Calculated properties

rev-vdW-DF2 on r2SCAN+rVV10 geometries gives the reaction Si-O + H2O → Si-OH + H-O of one molecule with one Si-O bond in amorphous SiO_x (x = 1.5) in a supercell of composition Si44O66 (single typical site: bond length 1.6 Å, Si under attack with 4 O neighbors, departing O with 2 Si neighbors and a bond angle of 156°) (remark: the same calculation in r2SCAN+rVV10 missed its lab check on reaction energies; the glass is a bond-switching model; the attacked bond doesn't fully break) a net reaction energy E_rxn (reference: molecule in vacuum and empty glass matrix, negative values favorable) of 0.45 eV.
r2SCAN+rVV10 predicts that the etch step HBr(g) → Br (on 3 Rh) + H (on 3 Rh) (HBr breaking its H-Br bond) on bare Rh(111) (0.99 nm² cell) (remark: not checked against measurements; r2SCAN+rVV10's magnetism here may be an artefact) has a ΔE_rxn (separated reactants → product) of -2.54 eV.
RPBE//rev-vdW-DF2 gives the reaction W(CH3NCH2)(N(CH3)2)* → W(N(CH3)2)* + CH3NCH2* on Si-terminated tetragonal WSi2(112) (remark: this method puts whole depositions too far uphill; the surface itself rearranges) a reaction energy relative to isolated adsorbed species, without coadsorbate interactions of 0.20 eV.
RPBE//rev-vdW-DF2 gives the decomposition SiCH3* → CH3* + Si* over Ni-terminated δ-Ni2Si(100), indexed with b < a < c (remark: not checked against measurements; the surface itself rearranges) a reaction energy relative to isolated adsorbed species, without coadsorbate interactions of 0.49 eV.
RPBE//rev-vdW-DF2 gives CH3NH* → CH2NH* + H* on the Si-terminated Mo3Si(110) surface (remark: not checked against measurements) a reaction energy relative to isolated adsorbed species, without coadsorbate interactions of 0.84 eV.
optB88-vdW//rev-vdW-DF2 predicts that the decomposition of adsorbed SiBrI3 to adsorbed SiBrI2 and adsorbed I on the silicon-terminated (10-11) face of hexagonal MoSi2 (remark: not checked against measurements; the surface itself rearranges) has a reaction energy relative to isolated adsorbed species, without coadsorbate interactions of -1.39 eV.
rev-vdW-DF2 gives CH2CHC* → CHCHC* + H* on N/Ti-terminated TiN(100) (remark: not checked against measurements) a reaction energy relative to isolated adsorbed species, without coadsorbate interactions of 1.00 eV.
RPBE//rev-vdW-DF2 predicts that CHOH(ads) → CH(ads) + OH(ads) on Al3Ta(110) with Al termination (remark: not checked against measurements) has a reaction energy relative to isolated adsorbed species, without coadsorbate interactions of -1.81 eV.
RPBE//rev-vdW-DF2 predicts that CH3CH* → CH2CH* + H* on the Ni/Si-terminated NiSi(010) surface (lattice parameters b < a < c) (remark: not checked against measurements) has a reaction energy relative to isolated adsorbed species, without coadsorbate interactions of 0.33 eV.
optB88-vdW//rev-vdW-DF2 gives the decomposition step of surface-bound cyclic C(CH2CH3)CH2CH2CH2CH to cyclic C(CH2CH3)CH2CH2CHCH plus adsorbed H on Ir(211) (remark: not checked against measurements) a reaction energy relative to isolated adsorbed species, without coadsorbate interactions of -0.61 eV.
optB88-vdW//rev-vdW-DF2 predicts that CH3N(CH2)CCH2* → CH2CN(CH2)CH2* + H* on the Si-terminated NiSi2(111) surface (remark: not checked against measurements) has a reaction energy relative to isolated adsorbed species, without coadsorbate interactions of 0.09 eV.
optB88-vdW//rev-vdW-DF2 gives the step in which adsorbed AlH2 and adsorbed NiCl2 react to give adsorbed AlH2Cl and adsorbed NiCl on Al/Ni-terminated NiAl(110) (remark: this method puts whole depositions too far uphill) a reaction energy relative to isolated adsorbed species, without coadsorbate interactions of -0.37 eV.
RPBE//rev-vdW-DF2 gives Br atom transfer from adsorbed SiHBr2 to the Si-terminated C54-TiSi2(111) surface, leaving SiHBr* (remark: not checked against measurements) a reaction energy relative to isolated adsorbed species, without coadsorbate interactions of -0.20 eV.
rev-vdW-DF2 gives the reaction BC* → B* + C* on Al/Sc-terminated Al3Sc(111) (remark: not checked against measurements; the surface itself rearranges; an adsorbed atom has sunk below the surface) a reaction energy relative to isolated adsorbed species, without coadsorbate interactions of 0.24 eV.
r2SCAN+rVV10 predicts that the reaction Si2H5* + H* → SiH2* + SiH4(g) (elimination from an adsorbed fragment; the group's SiH3 leaves with the other site's H, and its Si atom bonds to that site) at two bonded surface atoms (Si-Si2H5 and Si-H) on otherwise hydrogen-terminated Si(110) surface (computational cell spanning 1.25 nm^2) (remark: not checked against measurements) has an energy of the separated products relative to the initial state of 1.67 eV, a reaction energy (to the adsorbed products, before desorption) of 1.51 eV and a ΔE_des (gaseous product) of 0.16 eV.
rev-vdW-DF2 predicts that the reaction CH3CNCH3* → CH3NCCH2* + H* on Si-terminated MnP-type RhSi(011) (axes b < a < c) (remark: not checked against measurements) has a reaction energy relative to isolated adsorbed species, without coadsorbate interactions of 0.39 eV.
RPBE//rev-vdW-DF2 predicts that the reaction Mo(CH3NCH2)* → Mo* + CH3NCH2* on Mo(321) (remark: this method puts whole depositions too far uphill) has a reaction energy relative to isolated adsorbed species, without coadsorbate interactions of 0.12 eV.
RPBE//rev-vdW-DF2 predicts that AlClI(ads) → AlCl(ads) + I(ads) on Al-terminated θ-phase CuAl2(001) (remark: this method puts whole depositions too far uphill) has a reaction energy relative to isolated adsorbed species, without coadsorbate interactions of 0.30 eV.
r2SCAN+rVV10 predicts that the reaction N-H* + PH2(tBu) → N-PH(tBu)* + H2 (PH2(tBu) = (tert-butyl)phosphine) on a-Si2N2O (NH2: 1.7 nm⁻², OH: 3.4 nm⁻², NH: 3.4 nm⁻²) (1.18 nm² periodic slab model) (remark: not checked against measurements; its edge-sharing tetrahedra may be unusually reactive; one patch of a glass that a learned potential made; the gaseous product is hardly bound there; the slab has a lower form) has an E(adsorbed products) − E(separated reactants) of 0.03 eV.
RPBE//rev-vdW-DF2 gives the dissociation step *COH → *OH + *C on the Si-terminated (10-12) facet of TaSi2 (remark: not checked against measurements; the surface itself rearranges) a reaction energy relative to isolated adsorbed species, without coadsorbate interactions of -0.81 eV.
r2SCAN+rVV10//rev-vdW-DF2 predicts that the reaction CH3C(C)CCH2* + O* → CH3C(C)CCH* + OH* on Ru(0001) (remark: not checked against measurements) has a reaction energy relative to isolated adsorbed species, without coadsorbate interactions of 0.42 eV.
optB88-vdW//rev-vdW-DF2 predicts that the dissociation of SiI2OC(CH3)(CHC(CH3)(O))* into SiIOC(CH3)(CHC(CH3)(O))* and I* on Si-terminated IrSi(011) (lattice parameters b < a < c) (remark: not checked against measurements) has a reaction energy relative to isolated adsorbed species, without coadsorbate interactions of -0.61 eV.
RPBE//rev-vdW-DF2 predicts that the reaction NbBr5* + H* → NbBr4* + HBr* on Si-terminated NbSi2(10-12) (remark: this method puts whole depositions too far uphill) has a reaction energy relative to isolated adsorbed species, without coadsorbate interactions of 0.50 eV.
optB88-vdW//rev-vdW-DF2 gives ring-opening reaction of cyclo[CCH(O)CHCCHCH]* to adsorbed CHCCHCHCCHO over W(110) (remark: not checked against measurements) a reaction energy relative to isolated adsorbed species, without coadsorbate interactions of -1.74 eV.